Sr2SeS5 [P1]
functional: r2SCAN meta-GGA
formation energy from the elements: -1.2 eV atom⁻¹

hexagonal NaBrF2 [P63/mmc]
functional: DFT-LDA
formation energy from the elements: -1.9 eV atom⁻¹

trigonal Ca3Zn5S5Se3 [P3m1]
functional: DFT (PBEsol)
formation energy from the elements: -1.1 eV atom⁻¹

cubic GaSc2Au [Fm-3m]
functional: r2SCAN-L
formation energy from the elements: -0.7 eV atom⁻¹

rhombohedral Zn2RuGa3 [R-3m]
functional: HSE06 hybrid DFT
remark: doubtful: it includes the strain energy of another functional's geometry
formation energy from the elements: -0.1 eV atom⁻¹

cubic ZrAuCuSn [F-43m]
functional: DFT (PBEsol)
formation energy from the elements: -0.3 eV atom⁻¹

Mg2Hg4Te5Se [Cm]
functional: PET-OMat-S (machine-learned potential)
formation energy from the elements: -0.4 eV atom⁻¹

orthorhombic NaAuS2 [Pmmm]
functional: TPSS
formation energy from the elements: -0.4 eV atom⁻¹

monoclinic ScAlO3 (scandium aluminate) [P21/m]
functional: DFT (PBEsol)
formation energy from the elements: -3.4 eV atom⁻¹

TaPdGe [P63mc]
functional: DFT (PBEsol)
formation energy from the elements: -0.3 eV atom⁻¹

rhombohedral PbB2GeO6 [R-3]
functional: DFT-LDA
remark: doubtful: it includes the strain energy of another functional's geometry
formation energy from the elements: -2.3 eV atom⁻¹

orthorhombic TiPt [Cmcm]
functional: r2SCAN meta-GGA
remark: doubtful: it relaxed to a cell whose proportions differ from the given one's by over 8%
formation energy from the elements: -1.0 eV atom⁻¹

rhombohedral Hg3Sn2Se4Te [R3m]
functional: vdW-DF3-opt2
remark: doubtful: it includes the strain energy of another functional's geometry
formation energy from the elements: -0.2 eV atom⁻¹

cubic ZrAgZn2 [Fm-3m]
functional: DFT-LDA
formation energy from the elements: -0.2 eV atom⁻¹

triclinic K3Ga3SeS2Te3 [P1]
functional: rVV10
formation energy from the elements: -0.8 eV atom⁻¹

Ti2Pt2GeSi [P-4m2]
functional: vdW-DF-C09
remark: doubtful: it includes the strain energy of another functional's geometry
formation energy from the elements: -0.9 eV atom⁻¹

monoclinic TaZrSi4 [Cm]
functional: rMS-RPBEl
remark: doubtful: it includes the strain energy of another functional's geometry
formation energy from the elements: 0.0 eV atom⁻¹

rhombohedral CuYTe2 [R3m]
functional: TPSS
remark: doubtful: it includes the strain energy of another functional's geometry
formation energy from the elements: -0.6 eV atom⁻¹

BaCaMo2O8 [I-4]
functional: DFT (PBEsol)
formation energy from the elements: -2.6 eV atom⁻¹

monoclinic Mg2VO4 [C2/m]
functional: rMS-RPBEl
remark: doubtful: it includes the strain energy of another functional's geometry
formation energy from the elements: -2.4 eV atom⁻¹

monoclinic Li3PSe3S [Cm]
functional: BEEF-vdW
formation energy from the elements: -0.8 eV atom⁻¹

orthorhombic SrZnInAl2 [Imm2]
functional: HSE06 hybrid DFT
formation energy from the elements: -0.3 eV atom⁻¹

trigonal Ta2V2CN [P3m1]
functional: r2SCAN+SOC
formation energy from the elements: -0.8 eV atom⁻¹

SrNiCuZn [R3m]
functional: DFT-LDA
formation energy from the elements: -0.2 eV atom⁻¹